First-principles data

Calculations on Fe3RuCoNi2 (space group Amm2, orthorhombic) with r2SCAN yield a net moment of 1.86 μB per atom.

Calculations on PdZnIn4 (space group P4/mmm, tetragonal) with r2SCAN yield a density of states within about 0.2 eV of the Fermi level of 0.340 states/eV per atom.

With OFR2, we obtain for a neutral Ta vacancy defect (VTa) in TaBSe (space group R-3m, rhombohedral) (24-atom supercell) a density of states within about 0.4 eV of the Fermi level of 0.314 states/eV per atom.

With PBEsol, we obtain for a neutral Ir vacancy in ZrIrRhIn (space group I-4m2) (32-atom cell, from the pure elements) a defect formation energy of 1.81 eV.

With r2SCAN, we obtain for a (100) film of Fe5Rh (about 13 Å thick) a density of states within about 0.2 eV of the Fermi level of 0.518 states/eV per atom, a spin polarisation near the Fermi level of -50.12 % and a largest spin moment on one atom of 3.169 μB.

With PBEsol, we obtain for a Cl substitutional on Se (ClSe) in ordered ScSe0.8S0.2 (space group I4/m, tetragonal) (site fraction 1/12) a substitution energy of 0.84 eV.

With HSE06, we obtain for a (100) slab of Zr4N5 (space group I4/m, tetragonal) (10.8 Å thick film) a computed band gap of 0.00 eV.

With PET-OMat-S (machine-learned potential), we obtain for a Sb substitutional on Ga (SbGa) in β-GaS (site fraction 1/16) (remark: doubtful: it includes the strain energy of another functional's geometry) a substitution energy of 2.37 eV.

With PBEsol, we obtain for neutral antisite Sc on the Ta sublattice (ScTa) in Sc3TaCo4 (space group P4/mmm, tetragonal) (supercell size: 32 atoms, reference: pure elements) a defect formation energy of -0.48 eV.

With r2SCAN, we obtain for a neutral Ga vacancy in a sheet of GaSe (36-atom cell) a height between the outermost atoms of 4.777 Å, a mean outward shift of the defect site's first shell of neighbours of -0.604 Å and a largest shift of a host atom of 1.183 Å.

With PBEsol, we obtain for a (100) film of TaVMo (about 8 Å thick (on the ordered crystal's own axes), with Ti for the outermost V) a density of states within about 0.2 eV of the Fermi level of 0.938 states/eV per atom.

With r2SCAN, we obtain for a (100)-oriented slab of BaAu2InSn (~9 Å thick, outermost Au replaced by Pt) (remark: doubtful) a density of states within about 0.2 eV of the Fermi level of 0.631 states/eV per atom.

Calculations on a (110) slab of TiSiC2 (space group Pmc21, orthorhombic) (11.4 Å thick film) with HSE06 yield a computed smallest direct gap of 1.614 eV.

With AM05, we obtain for CuPtSb (space group F-43m, cubic) (remark: doubtful: it includes the strain energy of another functional's geometry) an energy of formation of -0.06 eV per atom.

Calculations on Rh2ZnSn4 (space group R-3m) with HSE06 yield a density of states within about 0.2 eV of the Fermi level of 0.328 states/eV per atom.

Calculations on substitutional Cr (CrCo) in hcp Co (site fraction 1/36) with PBEsol (remark: doubtful) yield a lattice constant a of 2.459 Å, a lattice constant c of 3.962 Å, a mean distance from the doped site to its 12 nearest neighbours of 2.451 Å and a change in volume per atom of -0.125 %.

Calculations on a neutral O self-interstitial (O_i) in Cs2ZrO3 (space group Cmcm, orthorhombic) (supercell size: 36 atoms, reference: pure elements) with r2SCAN yield a defect formation energy of -0.08 eV.

Calculations on a Cd substitutional on Cu (CdCu) in Ni3Cu (space group C2/m, monoclinic) (site fraction 1/9) with PBEsol yield a substitution energy of 0.63 eV.

Calculations on a two-dimensional crystal of Nb3VTe8 (space group R-3m, rhombohedral) (3-layer-thick film) with HSE06+D3(BJ) (remark: not the ground state) yield a net moment of 0.24 μB per atom.

With HSE06, we obtain for MgYSc2Cu4 (space group R-3m) a density of states within about 0.4 eV of the Fermi level of 0.519 states/eV per atom.

With HSE06, we obtain for a (100) slab of VRh (space group Cmmm, orthorhombic) (17.3 Å thick film) a computed band gap of 0.00 eV.

With r2SCAN+SOC, we obtain for a Ti substitutional on Hf (TiHf) in Ca3HfPd4 (space group P4/mmm, tetragonal) (site fraction 1/4) a density of states within about 0.4 eV of the Fermi level of 0.498 states/eV per atom.

Calculations on a neutral Al vacancy defect (VAl) (site 4 of 5) in ordered SrGa0.5Al3.5 (space group P-4m2, tetragonal) (supercell size: 40 atoms, reference: pure elements) with PET-OMat-S (machine-learned potential) yield a defect formation energy of 1.14 eV.

Calculations on a neutral Mo vacancy defect (Va_Mo) (site 6 of 6) in HfVMo14 (space group Cmmm, orthorhombic) (supercell size: 32 atoms, reference: pure elements) with HSE06 (remark: doubtful: it includes the strain energy of another functional's geometry) yield a defect formation energy of 3.71 eV.